Simulation summary

compound & symmetry & theory & largest atomic moment [μB] & magnetisation [T] & lead of parallel spins over the best other order [meV per magnetic atom] \\
\hline
GdNbN$_{2}$S & P3m1 & DFT-PBE & 6.74 & 0.00 & -7 \\